Simulation summary

MS0 gives HfZrN2O (space group I4mm) (at 3 GPa) a calculated E_g of 2.16 eV.